| Crystal | Space group | Case | Theory | Remark | Result |
|---|---|---|---|---|---|
| bare monoclinic HfO2(-111) | - | one impact of a neutral 25 eV Kr atom, incident along the normal, on a line that passes 0.80 Å from O 1.2 Å below the top and 1.59 Å from Hf 1.2 Å below the top, slab at 0 K | r2SCAN molecular dynamics | not checked against measurements; one trajectory, not a mean | final count N$_{broken}$ of broken slab bonds 0.00 |
| am-Ga$_{2}$O$_{3}$ | - | Ga atom (bonded to 4 O and 1 H; to 4 O without the defect; 1.76 Å from the defect) at an O vacancy holding two H (charge +2; as one H on metal and a hydroxyl; the missing O was bonded to 3 Ga; nearest metals Ga at 1.8 Å, Ga at 1.8 Å, Ga at 2.3 Å, Ga at 2.9 Å and Ga at 3.3 Å) | r2SCAN | not checked against measurements; a learned potential made the glass; without the cell's charged background, about 0.2 eV higher per unit of positive charge; with the core hole its sign may differ | ΔE$_{B}$(Ga 1s, initial state) with respect to the pristine-film Ga average 0.49 eV; Ga 1s BE shift (initial state only, same atom, defective minus pristine) 0.55 eV |
| Cu | Fm-3m | Co-S pair (Co on Cu's site and S on Cu's site), 108-site supercell | r2SCAN | not checked against measurements; a lower filling of the d orbitals may be missing; only an order of magnitude, with no vibrational entropy | base-10 logarithm of the mass-action constant for pair formation at 100 °C (dilute solution, concentrations per host atom) 1.8; base-10 logarithm of the mass-action constant for pair formation at 400 °C (dilute solution, concentrations per host atom) 1.7 |
| amorphous 5:1:6 indium-gallium-zinc oxide | - | O atom (of a hydroxyl; neighbours Zn at 1.98 Å (which has 4 O), Zn at 2.15 Å (4 O), In at 2.16 Å (5 O); H at 0.979 Å; 0.98 Å from the defect) at interstitial H (charge -1; as a hydroxyl; nearest metals Zn at 2.3 Å, Zn at 2.4 Å, Zn at 2.5 Å, In at 2.9 Å and Zn at 2.9 Å) | LAK ΔSCF on r2SCAN geometries | a learned potential made the glass; it may ionize in a larger cell; metals trap two of the electrons, and in HSE06 such forms are almost never as stable as charge +1; includes a lasting rearrangement of the glass; without the cell's charged background, about 0.2 eV higher per unit of positive charge | ΔE$_{B}$(O 1s) with respect to the pristine-film O average 1.32 eV |
| α-cristobalite SiO$_{2}$(101) surface with 4.9 single silanol groups per nm² | - | band of the O-H stretch of weakly hydrogen-bonded OH bonded to Si (the 3rd highest in wavenumber of 3 such; one mode per cell) at the reacting site after the step Hf-O-H* + ZrCl4 → Hf-O-ZrCl3* + HCl (earlier: HfCl4 binds at O-H and loses Cl as HCl, then H2O replaces the grafted group's Cl with OH, releasing HCl (three times)), cell covering 1.6 square nanometres | r2SCAN+rVV10 | such values missed their lab check in r2SCAN+rVV10; the product may have lower forms; rough for a hydrogen-bonded group | anharmonicity-corrected wavenumber (Morse model) 3424 1/cm |
| 4H-SiC | P6$_{3}$mc | $\mathrm{B_{Si}}$–$\mathrm{Cl_{C}}$ complex, 4H polytype, charge +1, C1 symmetry, atom: the defect's B, with 3 C as neighbours | HSE06 at r2SCAN's lattice | - | highest single-atom vibrational wavenumber with all other atoms frozen 761 1/cm |
| interstitial C near the interface of Al2O3 on 4H-SiC(0001) | - | 1.7 Å into the amorphous Al2O3 from interface 2, the C face, (000-1), of 4H-SiC against Al2O3, bonded to 1 Al + 2 O at charge 0, bonded to 2 Al + 1 O at charge -4 | HISS | one site in one model; a metastable level in HSE06; includes a wider rearrangement of the stack; involves a charge that breaks a bond of the interface's own; the defect moves or rebonds away from this site; not converged with the cell's size; the same calculation in HSE06 missed its lab check | trap energy E$_{T}$ − E$_{V}$ for the -3/-4 transition, with E$_{V}$ of 4H-SiC 2.25 eV |
| Si(100)-(2×1), with one H on each dimer atom | - | band of the skeletal bend at CH bonded to two C (mixed with the C-C stretch of CH bonded to two C; 2 modes per cell) at the reacting site after the step Si-H* + SiPh(OMe)3 → Si-SiPh(OMe)2* + MeOH, 1.2 nm² cell | rev-vdW-DF2 | not checked against measurements; the product may have lower forms | out-of-plane IR intensity per cell 0.1 km/mol |
| H_i near the a-Al$_{2}$O$_{3}$/1L-MoS$_{2}$ interface | - | 2.4 Å into the amorphous Al2O3 from interface 1, bonded to 1 O at charge +1, bonded to 1 H at charge -1, Fermi level at the VBM of monolayer MoS2, against H2 molecules | HISS | one site in one model; not checked against measurements | formation energy, charge state 0 2.32 eV |
| hexagonal wurtzite CdS (P6₃mc) containing 5.5×10²⁰ I per cm³ on S sites, 2.78% of them | - | periodically repeated neutral impurity, at the pure host's r2SCAN+rVV10 lattice constants, SOC not included | TASK on r2SCAN geometries | the same calculation in HSE06 missed its lab check | Fermi level relative to the valence band maximum 3.564 eV; increase in the optical absorption threshold energy 0.924 eV; electron optical mass 0.397 m_e; unscreened plasma frequency 1.39 eV |
| reaction Sc(MeCp)3(g) + 1/3 Si3H8(g) → ScSi(s) + 3 cyclo[C(CH2)CHCHCHCH](g) + 17/6 H2(g) | - | - | ωB97M-V with measured sublimation enthalpies and rev-vdW-DF2's formation energy of the solid | this method missed its lab check | ΔH$_{r}$ at 298 K 5.25 eV |
| bare hexagonal La$_{2}$O$_{3}$(0001) surface | - | F atom (bonded to 3 La of the surface) of reacted F2 (split into 2 × F (on La)), areal coverage of 0.83 per square nanometer | r2SCAN on r2SCAN+rVV10 geometries | other products may be lower; a little less sure, as it converged slowly | Q$_{Bader}$ of F (final state, incl. core-hole charge) -0.03 e; number of electrons gained by the adsorbate on core-hole formation from Bader analysis, which overestimates the charge transfer 0.22 |
| amorphous In-Zn-O with In:Zn = 1:2 | - | O atom (bonded to 1 In and 3 Zn; 3.95 Å from the defect) at interstitial H (charge +1; as a hydroxyl; nearest metals Zn at 2.5 Å, In at 2.6 Å, Zn at 2.6 Å, Zn at 2.6 Å and In at 3.0 Å) | LAK on r2SCAN geometries | such values missed their lab check; a learned potential made the glass; includes a lasting rearrangement of the glass | ¹⁷O NMR quadrupolar coupling parameter C_Q 2.52 MHz |
| the reaction HCOOH* → COOH* + H* on Mo(110) precovered with 2.7 CH2CHCH2 per nm² | - | 1.12 nm² cell | harmonic transition-state theory on optB88-vdW//rev-vdW-DF2 | the same calculation in rev-vdW-DF2 missed its lab check on clean surfaces' barriers; the barrier may be far too high, as the path may not begin at the reactant's lowest pose | decadic logarithm of the forward rate coefficient in s⁻¹ at 200 °C 9.7; decadic logarithm of the forward rate coefficient in s⁻¹ at 300 °C 10.4; decadic logarithm of the forward rate coefficient in s⁻¹ at 400 °C 10.8 |
| interstitial Ti in Si-rich a-SiN:H (13 at.% H) | - | charge +1, Fermi level at the gap centre, ⟨lowest-energy site⟩ averaged over the simulation cells | r2SCAN+rVV10 on r2SCAN geometries | not checked against measurements; the glass is a bond-switching model | solution energy referenced to bulk Ti 0.51 eV; solution energy relative to a free titanium atom -4.37 eV |
| rutile SnO$_{2}$ | P4$_{2}$/mnm | point defect $\mathrm{Si_{O}}$ | HSE06 | an unsure finite-size correction; the host's gap may be too narrow | (6+/4+) charge transition level above the VBM 1.35 eV; (6+/4+) charge transition level below the CBM 1.51 eV |